formula  space group  method  result
Sc3Zr3RuTe2  P-62m, #189  DFT-r2SCAN  main component Vzz of the EFG tensor at Sc -1.76 ×10²¹ V/m²; Sc quadrupolar asymmetry parameter ηQ 0.03; absolute value of eQV_zz/h at the scandium nucleus 9.39 MHz; max. NQR freq. (Sc) 2.01 MHz; main component Vzz of the EFG tensor at Zr 4.97 ×10²¹ V/m²; Zr quadrupolar asymmetry parameter ηQ 0.83
Zr4GeC2Bi  P-6m2, #187  DFT-r2SCAN  main component Vzz of the EFG tensor at Bi -56.3 ×10²¹ V/m²; Bi quadrupolar asymmetry parameter ηQ 0.00; absolute value of eQV_zz/h at the bismuth nucleus 574 MHz; max. NQR freq. (Bi) 95.7 MHz
Li2SrNiH8  P-3m1, #164  DFT-r2SCAN  main component Vzz of the EFG tensor at Li -0.131 ×10²¹ V/m²; Li quadrupolar asymmetry parameter ηQ 0.00; absolute value of eQV_zz/h at the lithium nucleus 0.127 MHz; max. NQR freq. (Li) 0.063 MHz; main component Vzz of the EFG tensor at Sr 3.09 ×10²¹ V/m²; Sr quadrupolar asymmetry parameter ηQ 0.00
Li2ZnGeS4  Pna21  DFT-r2SCAN  main component Vzz of the EFG tensor at Zn -0.99 ×10²¹ V/m²; Zn quadrupolar asymmetry parameter ηQ 0.59; absolute value of eQV_zz/h at the zinc nucleus 2.93 MHz; max. NQR freq. (Zn) 0.829 MHz; main component Vzz of the EFG tensor at Ge 0.64 ×10²¹ V/m²; Ge quadrupolar asymmetry parameter ηQ 0.93